Calculated properties

KNaCdSnS4 (space group I-4, #82) by DFT-PBEsol (remark: doubtful: the cell and its end members may not have kept one structure) => energy of mixing from K2CdSnS4 and Na2CdSnS4 in the I-4 structure -14.54 meV/atom